[HSE06-D3(BJ)//r2SCAN+rVV10] amorphous ZrF4, reaction ZrH2* + F* + SiH4(g) → ZrH3* + SiH3F(g) at a top Zr atom (originally bonded to 6 F), 1.39 nm² cell (remark: not checked against measurements; one site of one small amorphous model): ΔE_uptake of the ligand = 0.64 eV
[rev-vdW-DF2] adsorbed cyclo[C(CH3)CH2CH2CHCH] on Si-terminated ZrSi2(021) (lattice setting c < a < b): shortest C-Si distance (adsorbate C, surface Si) = 1.95 angstrom, longest C-C bond length in the adsorbate = 1.55 angstrom
[r²SCAN] Ti5Si3 [P63/mcm], Ar migration by the interstitial mechanism, at the highest saddle for diffusion in three dimensions, Ar next to 5 Ti and 2 Si, host Ti/Si displaced off the lattice sites: Ar vibrational energy ħω (lowest of three modes, frozen host lattice) = 25 meV, energy quantum of the second-highest of the three localised argon vibrations with the host held fixed = 30 meV, highest of the three localised-mode energies of argon (frozen host) = 40 meV
[RPBE on rescaled r2SCAN geometries] one oxygen atom introduced into the amorphous Ni60Nb40 structure, mean over cells, most stable site half filled in equilibrium with ideal triplet O2 gas (remark: not checked against measurements; a most stable site has a host atom moved to another place, and a lower one may have been missed; a learned potential made the glass): decimal logarithm of the gas-phase pressure in bar at 25 °C = -88.6, decimal logarithm of the gas-phase pressure in bar at 100 °C = -68.9, decimal logarithm of the gas-phase pressure in bar at 400 °C = -34.2
[r²SCAN] substitutional Ru on the Al sublattice at the L12 Al3Sc Σ11[1-10](113) STGB, one solute atom per 1.11 nm² (remark: not checked against measurements): E_seg,min (from a substitutional site in bulk Al3Sc, negative if bound) = 0.08 eV
[PBEsol] Ni [Fm-3m], in shear on (111) along [-1-12], other stresses relaxed: initial shear modulus = 84 GPa
[DD-PBE0 on HSE06 geometries] wurtzite AlN [P63mc], Sr on Al's site, charge +2, spin 3/2, about Cs symmetry, nucleus: N with 4 Al at 1.85 to 1.91 Å, 2.78 Å from the atom with the most spin, mean of 2 alike (remark: the ground state is unsure): a_iso(¹⁴N) = 1.35 MHz, dipolar hyperfine coupling T of ¹⁴N (A∥ = A_iso + 2T) = 1.13 MHz, Voronoi spin population of the atom = 0.059 electrons
[r2SCAN+rVV10//rev-vdW-DF2] Co(CO)3(NO) on the Al/Co-terminated (110) surface of CoAl at an initial CO coverage of 4.4 nm⁻², 0.91 nm² cell (remark: the same calculation in rev-vdW-DF2 missed its lab check on clean surfaces; an adsorbed state may be short-lived; the slab's lower magnetic state isn't used): adsorption energy penalty vs. the clean surface (positive = weaker binding) = 0.02 eV
[r2SCAN+rVV10] 2H-MoS2 (P63/mmc) substitutionally doped with tellurium to 3.7×10²⁰ cm⁻³ (1% of the sulfur sites), bulk layered crystal, periodic array of neutral dopants, at the undoped r2SCAN+rVV10 lattice, site symmetry 3m (remark: not checked against measurements): average first-shell distance around tellurium = 2.688 angstrom, Te displacement from the substitutional site = 0.36 angstrom, average distance from the original host atom to its nearest neighbors before substitution = 2.405 angstrom
[HSE06 on r2SCAN geometries] non-crystalline In–Ga–Zn oxide with [In]:[Ga]:[Zn] = 1:2:1, O atom (bonded to 1 In, 1 Ga and 1 Zn; 2.70 Å from the defect) at an O vacancy (charge +2; the missing O was bonded to 1 In, 2 Ga and 1 Zn; nearest metals In at 2.2 Å, Ga at 2.3 Å, Ga at 2.3 Å, Zn at 2.4 Å and Ga at 3.2 Å) (remark: such values missed their lab check; a learned potential made the glass; includes a lasting rearrangement of the glass): ¹⁷O C_Q = 6.07 MHz
[r²SCAN] amorphous In-Ga mixed oxide with a molar In-to-Ga ratio of 1:5, O atom (bonded to 2 In and 1 Ga; 3.50 Å from the defect) at an O vacancy (charge 0; the missing O was bonded to 1 In and 2 Ga; nearest metals Ga at 1.5 Å, Ga at 1.7 Å, In at 2.2 Å, Ga at 3.5 Å and Ga at 3.6 Å) (remark: such values missed their lab check; a learned potential made the glass): ¹⁷O C_Q = 6.01 MHz, quadrupolar asymmetry = 0.27
[rev-vdW-DF2] bare molybdenum (110) substrate, band of the antisymmetric C-H stretch of CH3 bonded to C (4 modes per cell) at the reacting site after the step Ru(dmbd)(CO)3 → Ru(dmbd)(CO)2* + CO* (dmbd = 2,3-dimethylbutadiene), 1.1 nm² cell (remark: the product may have lower forms): average length of the bonds undergoing the stretching vibration = 1.102 angstrom
[r²SCAN] amorphous In-Ga-Zn oxide (In:Ga:Zn = 2:1:3), Ga atom (bonded to 4 O; 3.80 Å from the defect) at an O vacancy (charge +2; the missing O was bonded to 2 In and 1 Zn; nearest metals Zn at 2.4 Å, Zn at 2.6 Å, In at 2.7 Å, In at 3.0 Å and In at 3.1 Å) (remark: such values missed their lab check; a learned potential made the glass): C_Q(⁷¹Ga) = 15.5 MHz, quadrupolar asymmetry = 0.68
[r²SCAN] non-crystalline In–Ga–Zn oxide with [In]:[Ga]:[Zn] = 4:1:1, In atom (with a share of the trapped electrons; neighbours O at 2.08, 2.18 and 2.32 Å; H at 2.19 Å; nearest metal In at 2.90 Å; 1.64 Å from the defect) at an O vacancy holding one H (charge -1; as H on metal; the missing O was bonded to 4 In; nearest metals In at 1.6 Å, In at 2.0 Å, In at 2.3 Å, In at 2.7 Å and In at 3.8 Å) (remark: such values missed their lab check, which had only other elements; a learned potential made the glass; it may ionize in a larger cell; metals trap two of the electrons, and in HSE06 such forms are almost never as stable as charge +1): C_Q (e²qQ/h) of ¹¹⁵In = -265 MHz, quadrupolar asymmetry = 0.62
[TASK on r2SCAN+rVV10 geometries] short-circuited Al(111)/ZrO2(001)/Al(111) capacitor with a polar Pca2_1 film, 8 cation planes thick, fcc Al strained to fit the film, abrupt single-domain model, polarization counted from cubic fluorite (remark: not checked against measurements; the electrode is strained by up to 6.5%): E_⊥ in the film (normal to the film plane, negative if opposing P) = 1.7 MV/cm
[transition-state theory on r2SCAN+rVV10 with PBEsol's prefactor] Hf/Rh(100), single adatom at a close-packed step (remark: this method missed its lab check on barriers; the program warned about an electronic state; the slab's magnetism may be an artefact; the prefactor is assumed, and may be tenfold off): Γ_ex per path for step descent at 25 °C = 0.00043 s⁻¹, Γ_ex per path for step descent at 100 °C = 0.59 s⁻¹, Γ_ex per path for step descent at 250 °C = 2200 s⁻¹, Γ_ex per path for step descent at 400 °C = 220000 s⁻¹
[RPBE//r2SCAN+rVV10] initially bare ZrN(100), after adsorbing 19.1 F per nm², 0.84 nm² cell (remark: a rebuilt layer, which a real surface needn't reach; the slab may be too thin): Φ = 6.38 eV, Φ(modified) − Φ(unmodified) = 4.25 eV
[r2SCAN-D4/SMD//B3LYP-D4 with 12 explicit outer waters] acid dissociation [Pt(SO4)(H2O)3] ⇌ [Pt(SO4)(OH)(H2O)2]⁻ + H⁺ in water, ligand, in any protonation state: sulfate (remark: the same calculation in ωB97M-V/SMD missed its lab check; the method's mean absolute error on like measurements is 2.6 log units): −log K_a at 25 °C = 3.2
[ωB97X-D3(BJ)] entrance-channel complex for gas-phase formation of In(GeH2Cl)Cl2 from InCl3 and GeH2 by insertion, singlet: r(In–Cl) of the scissile bond = 2.47 angstrom, Mayer bond order of the In–Cl bond broken in the reaction = 0.55, In–Ge distance (bond formed in the reaction) = 2.96 angstrom, Mayer bond index of the In-Ge bond that the reaction creates = 0.28, Ge–Cl distance (bond formed in the reaction) = 2.44 angstrom, Mayer bond index of the Ge-Cl bond that the reaction creates = 0.58
[r2SCAN+rVV10] intact Si–O bond close to the interface of SiO2 on Si0.5Ge0.5(001) strained to the Si lattice, 0.6 Å into the Si0.5Ge0.5 from interface 1, total charge 0, reaction: Si-O + H2O → Si-OH + H-O (remark: one path at one site in one model; not checked against measurements): E_TS − E_IS = 1.62 eV, energy of the transition state relative to the final state = 0.55 eV, reaction energy = 1.08 eV
[rev-vdW-DF2] cyclic adsorbate cyclo[C(O)CCHCHCCCH2CH2] on an Ir(100) slab: total net Bader charge summed over the adsorbate atoms = -0.93 e, adsorption-induced work function shift Δφ for a surface area of 1.19 nm² per adsorbate = -1.14 eV, wavenumber of the stiffest harmonic adsorbate mode = 3054 cm^-1
[PBEsol on r2SCAN+rVV10 geometries] shorted capacitor of polar (Pca21) Hf0.5Zr0.5O2 (001) on Ti-ended TiN(111) and under Al(111), 8 cation planes thick, ordered alloy, rock-salt TiN and fcc Al strained to fit the film, abrupt single-domain model, polarization counted from cubic fluorite (remark: not checked against measurements; the top electrode is strained by up to 6.9%; an electrode reconstructed): interface-averaged electron Schottky barrier in the up-polarized state minus that in the down-polarized state = 0.49 eV, ΔE (P_up state minus P_down state) = -0.36 J m-2
[r2SCAN+rVV10] vacancy-compensated Sc-doped Pca2₁ ZrO2, Sc on 12.5% of cation sites and vacancies on 3.12% of O sites, clamped to the polar phase's (001) plane at -2% biaxial strain, in its own lowest orientation, one quasi-random Zr28Sc4O62 cell: effective coordination of Sc atoms = 6.2, mean interatomic distance from Sc to its bonded neighbors = 2.127 angstrom, effective coordination of Zr atoms = 6.6, mean interatomic distance from Zr to its bonded neighbors = 2.134 angstrom, effective coordination of O atoms = 3.4, mean interatomic distance from O to its bonded neighbors = 2.134 angstrom
[r2SCAN+rVV10] (2×1)-reconstructed Si0.5Ge0.5(100) surface with each dimer atom terminated by one hydrogen atom, etch step (*Ge)(*Si)(*SiH)GeH + H2O(g) → (*Ge)(*Si)GeH(OH) + *SiH2 (H2O breaking the Ge-Si dimer bond), at the Ge that starts bonded to H at 1.54, Si at 2.40, Si at 2.46 and Ge at 2.44 Å, whose 2.46 Å bond breaks, 1.22 nm² cell (remark: one random arrangement of the alloy): length of the newly formed Ge–O bond in the product = 1.81 angstrom, length of the newly formed Si–H bond in the product = 1.48 angstrom
[r2SCAN molecular dynamics] free-standing single-layer hexagonal BN, one impact of a neutral 50 eV Ar atom, incident at 75° from the normal, on a line that passes 1.94 Å from N at the top and 1.56 Å from B at the top, slab at 0 K, depths below the host's highest atom, negative above it (remark: one trajectory, not a mean): ΔPE at 0.8 fs = -0.03 eV, ΔPE at 5 fs = -0.02 eV, ΔPE at 9.2 fs = 0.00 eV, ΔPE at 13.4 fs = 0.04 eV, ΔPE at 17.6 fs = 0.11 eV, ΔPE at 21.8 fs = 0.27 eV
[LDA] planar-constrained hexagonal h-AlN with 8.33% of the cations replaced by Fe, stress-free, one quasi-random Al44Fe4N48 cell (remark: not checked against measurements): a = 3.289 angstrom, unit-cell dimension along the c axis = 4.082 angstrom
[B3LYP-D4/C-PCM with no outer waters] aqueous [PtI(H2O)3]⁺, square planar, singlet: internuclear distance of the Pt–I bond = 2.607 angstrom, length of the shortest Pt–OH₂ bond = 2.045 angstrom, longest Pt–OH2 bond length = 2.135 angstrom
[HSE06 on r2SCAN geometries] Ti-doped 4H-SiC (P6₃mc, 1.56% of C sites substituted, 7.6×10²⁰ cm⁻³), periodic array of neutral dopants, site beside 4 Si (quasi-cubic), at the undoped r2SCAN lattice, site symmetry m, no spin-orbit coupling (remark: not checked against measurements): calculated centroid of the second-lowest in-gap impurity band, measured from the valence band maximum = 1.83 eV, calculated lower band edge of the next-to-lowest impurity band in the gap, above E_V = 1.74 eV, calculated upper edge of the second-lowest dopant-induced band in the band gap above the valence-band maximum = 1.88 eV, band filling of the second-lowest impurity band inside the gap = 100 %, fraction of the second-lowest impurity band in the gap localized on Ti = 48 %, Ti-neighbor share of the second-lowest in-gap impurity band = 23 %
[PBEsol on HSE06 geometries] GaN, Ir_i, charge 0, spin 1/2, about Cs symmetry, nucleus: Ga with 4 N at 1.91 to 2.06 Å and 1 Ir at 2.43 Å, 2.43 Å from the atom with the most spin, mean of 2 alike: Voronoi spin population of the atom = 0.014 electrons
[HSE06] corundum (Al2O3), Zn_Al–H_i pair, charge -1, spin 1/2, about C3 symmetry, nucleus: Al with 6 O at 1.86 to 1.98 Å, 2.79 Å from the atom with the most spin, mean of 6 alike (remark: this charge is never the stable one): aluminum-27 nuclear quadrupole coupling eQV_zz/h = -3.90 MHz, η_EFG = 0.50, Voronoi spin population of the atom = -0.001 electrons
[rev-vdW-DF2] NH2NH adsorbed on Ru(0001) precovered with 2.9 CH2CHCH2 per nm², 1.02 nm² cell: shortest N-Ru distance (adsorbate N, surface Ru) = 2.13 angstrom, N–H bond length in the adsorbate = 1.03 angstrom, d(N–N) in the adsorbate = 1.45 angstrom
[r2SCAN+rVV10] OH-terminated α-cristobalite SiO2(101) with 4.9 single Si-OH groups per nm², band of the antisymmetric C-H stretch of CH3 bonded to N (the higher in wavenumber of 2 such; 6 modes per cell) at the reacting site after the step B-O-H* + Hf(NMe2)4 → B-O-Hf(NMe2)3* + HNMe2 (earlier: BCl3 binds at O-H and loses Cl as HCl, then H2O replaces the grafted group's Cl with OH, releasing HCl (twice)), 1.6 nm² cell (remark: such values missed their lab check in r2SCAN+rVV10; the product may have lower forms): ω_harm (intensity-weighted mean) = 3053 cm^-1, anharmonic frequency (Morse estimate) = 2923 cm^-1, ν̃_harm with H replaced by ²H = 2258 cm^-1